Computed values

Q: What does SG4 give for Ca2AlTaO6 (Fm-3m)?
A: The calculated energy band gap is 3.6 eV.

In experiments on TaGe0.5Si1.5 (alloy), the band gap is 0 eV (metallic, no gap).
Task: estimate the HISS result for Ta2GeSi3 (Amm2).
Answer: calculated energy band gap 0.0 eV

Q: What does r2SCAN+D4 give for Zn2Ga2O5 (R3m)?
A: The total (electronic + ionic) dielectric constant is 12.

Q: What does PET-MAD-S 1.6 (machine-learned potential) give for Sn8S3Se4Te (R3m)?
A: The elastic modulus C44 is 24.02 GPa, the Voigt-Reuss-Hill Poisson ratio ν_VRH is 0.265, the longitudinal wave speed c_L in a polycrystal is 3.007 km s⁻¹, the transverse sound velocity v_t of the polycrystalline aggregate is 1.700 km s⁻¹ and the Debye temperature from elastic wave velocities is 186.4 K.

Q: What does BEEF-vdW give for AgCu8 (I4/mmm) (+1.6% biaxial strain in the (001) plane) (remark: doubtful: the k-mesh, or the interpolation on it, may be too coarse)?
A: The electronic density of states near the Fermi level (within about 0.2 eV) is 0.297 states/eV per atom.

Q: What does PET-OMAD-S+D3(BJ) (machine-learned potential) give for Cu2SbPS8 (C2)?
A: The bulk modulus is 23 GPa.

Q: What does PBEsol+U give for Pb2HfSnO6 (Imm2)?
A: The calculated energy band gap is 1.5 eV.

Q: What does r2SCAN+SOC give for Mg2ScPd3 (P4/mmm)?
A: The average volume per atom is 16 Å^3/atom.